Simulation summary

- AlB<sub>3</sub>N<sub>4</sub> (space group Cm), +0.8% axial strain in the [100] direction: RS-DDH calculated smallest direct gap 4.785 eV
- WZ GaAs, under biaxial strain of -1.5% in the (11-20) plane: WC calculated smallest direct gap 0.414 eV; vs lab value: unstrained GaAs (cubic, F-43m): band gap = 1.35 eV
- RbLiTeBr<sub>6</sub> (space group P312): HSE06 calculated smallest direct gap 3.372 eV
- KB<sub>3</sub>S<sub>5</sub> (space group P1), uniaxial [010] strain of +2.4%, laterally clamped: LDA calculated smallest direct gap 2.531 eV